- hexagonal AgTi$_3$N (space group P6$_3$/mmc): r²SCAN resistivity from phonons at 300 K (in the basal plane) 106.5 μΩ cm, resistivity from phonons at 300 K (along c) 63.22 μΩ cm, electron-phonon coupling constant λ 0.521, electrons' mean free path at 300 K 2.693 nm
- ScPt2In (space group P63/mmc): r²SCAN resistivity from phonons at 300 K (in the basal plane) 21.41 μΩ cm, resistivity from phonons at 300 K (along c) 31.30 μΩ cm, electron-phonon coupling constant λ 0.431, electrons' mean free path at 300 K 6.343 nm
- tetragonal PtNiY$_2$C (space group P4/mmm): r²SCAN resistivity from phonons at 300 K (in the basal plane) 36.77 μΩ cm, resistivity from phonons at 300 K (along c) 14.63 μΩ cm, electron-phonon coupling constant λ 0.409, electrons' mean free path at 300 K 6.802 nm
- MgLu2N (space group P63/mmc): PBEsol resistivity from phonons at 300 K (in the basal plane) 26.51 μΩ cm, resistivity from phonons at 300 K (along c) 100.8 μΩ cm, electron-phonon coupling constant λ 0.479, electrons' mean free path at 300 K 3.940 nm
- TaNbVN3 (space group P3): r²SCAN resistivity from phonons at 300 K (in the basal plane) 22.24 μΩ cm, resistivity from phonons at 300 K (along c) 27.65 μΩ cm, electron-phonon coupling constant λ 0.148, electrons' mean free path at 300 K 17.86 nm
- face-centered cubic platinum, (111)-plane biaxial strain: +0.75%: PBEsol resistivity from phonons at 300 K (in the basal plane) 8.087 μΩ cm, resistivity from phonons at 300 K (along c) 7.522 μΩ cm, electron-phonon coupling constant λ 0.531, electrons' mean free path at 300 K 5.917 nm [lab value: unstrained Pt (Fm-3m): resistivity = 9.81 μΩ cm (bulk), resistivity = 10.6 μΩ cm (wire), electron–phonon coupling constant = 0.6 (empirical, from tunnelling, Tc and specific heat)]
- tetragonal Zr$_2$YN$_3$ (space group I4/mmm): r²SCAN resistivity from phonons at 300 K (in the basal plane) 21.29 μΩ cm, resistivity from phonons at 300 K (along c) 27.41 μΩ cm, electron-phonon coupling constant λ 0.710, electrons' mean free path at 300 K 5.165 nm
- hexagonal Al$_3$Cu$_3$Pt$_2$ (space group P$\bar{6}$2m), cell parameters taken from Ni$_2$Cu$_3$Al$_3$: PBEsol resistivity from phonons at 300 K (in the basal plane) 8.839 μΩ cm, resistivity from phonons at 300 K (along c) 11.95 μΩ cm, electron-phonon coupling constant λ 0.289, electrons' mean free path at 300 K 14.61 nm
- tetragonal NiGaLa$_2$B$_2$N$_2$ (space group P$\bar{4}$m2): r²SCAN resistivity from phonons at 300 K (in the basal plane) 20.99 μΩ cm, resistivity from phonons at 300 K (along c) 65.19 μΩ cm, electron-phonon coupling constant λ 0.512, electrons' mean free path at 300 K 5.635 nm
- Sc3Cu3SiGe2 (space group P-62m): PBEsol (remark: doubtful) resistivity from phonons at 300 K (in the basal plane) 47.77 μΩ cm, resistivity from phonons at 300 K (along c) 19.80 μΩ cm, electron-phonon coupling constant λ 0.110, electrons' mean free path at 300 K 15.33 nm
- hexagonal W$_3$Zr$_2$N$_5$ (space group P$\bar{6}$m2): r²SCAN resistivity from phonons at 300 K (in the basal plane) 41.33 μΩ cm, resistivity from phonons at 300 K (along c) 157.1 μΩ cm, electron-phonon coupling constant λ 0.425, electrons' mean free path at 300 K 5.377 nm
- tetragonal tantalum disilicide (space group P4/nmm): PBEsol resistivity from phonons at 300 K (in the basal plane) 18.04 μΩ cm, resistivity from phonons at 300 K (along c) 29.18 μΩ cm, electron-phonon coupling constant λ 0.318, electrons' mean free path at 300 K 8.175 nm [lab value: TaSi2 (CrSi2 type, P6222): resistivity = 40.1 μΩ cm (single crystal, in the basal plane, 298 K), resistivity = 20.2 μΩ cm (single crystal, along c, 298 K)]
- tetragonal ordered Ba$_{0.5}$Sr$_{0.5}$Au (space group P4/mmm): r²SCAN resistivity from phonons at 300 K (in the basal plane) 21.94 μΩ cm, resistivity from phonons at 300 K (along c) 22.76 μΩ cm, electron-phonon coupling constant λ 0.425, electrons' mean free path at 300 K 6.647 nm
- Sc3Ru2Ni (space group P4/mmm): r²SCAN resistivity from phonons at 300 K (in the basal plane) 7.802 μΩ cm, resistivity from phonons at 300 K (along c) 5.535 μΩ cm, electron-phonon coupling constant λ 0.122, electrons' mean free path at 300 K 23.36 nm
- CaZnGe (space group P4/nmm): r²SCAN resistivity from phonons at 300 K (in the basal plane) 36.67 μΩ cm, resistivity from phonons at 300 K (along c) 513.4 μΩ cm, electron-phonon coupling constant λ 0.235, electrons' mean free path at 300 K 11.78 nm
- Ti2HfNbC4 (space group P4mm), on the lattice of Ti2TaNbC4: PBEsol resistivity from phonons at 300 K (in the basal plane) 18.84 μΩ cm, resistivity from phonons at 300 K (along c) 15.05 μΩ cm, electron-phonon coupling constant λ 0.417, electrons' mean free path at 300 K 8.407 nm